Computed values

We ran isotropic Eliashberg theory in PBEsol on RhCu2 in P-3m1 and found that its superconducting critical temperature T_c from the isotropic Eliashberg equations is 0.0 K.
Measurements on SnAs (Fm-3m) find a superconducting temperature of 3.5 K (NaCl structure). When rock-salt SnAs in Fm-3m is calculated with isotropic Eliashberg theory in PBEsol, the superconducting critical temperature T_c from the isotropic Eliashberg equations is 0.7 K.
We ran isotropic Eliashberg theory in PBEsol on NaCu2S2 in P-3m1 and found that its superconducting critical temperature T_c from the isotropic Eliashberg equations is 0.0 K.
We ran isotropic Eliashberg theory in PBEsol on La2TeI2 in R-3m and found that its superconducting critical temperature T_c from the isotropic Eliashberg equations is 0.1 K.
When NiAsSe in P213 is calculated with isotropic Eliashberg theory in PBEsol, the superconducting critical temperature T_c from the isotropic Eliashberg equations is 0.0 K.
We ran isotropic Eliashberg theory in PBEsol on Ti6PtGe in Pm-3 and found that its superconducting critical temperature T_c from the isotropic Eliashberg equations is 3.1 K.
When TiN (Fm-3m) is measured, the superconducting temperature is 5.6 K (rock-salt (B1)). When TiN is calculated with isotropic Eliashberg theory in PBEsol, the superconducting critical temperature T_c from the isotropic Eliashberg equations is 8.6 K.
We ran isotropic Eliashberg theory in PBEsol on KZn2Sb2 in I4/mmm and found that its superconducting critical temperature T_c from the isotropic Eliashberg equations is 0.2 K.
We ran isotropic Eliashberg theory in PBEsol on CsCl-type NdMg and found that its superconducting critical temperature T_c from the isotropic Eliashberg equations is 0.4 K.